Computed values

According to MACE-MPA-0 (machine-learned potential), Ga<sub>7</sub>AsSb<sub>6</sub> [R3m] has an energy of formation of -0.17 eV/atom.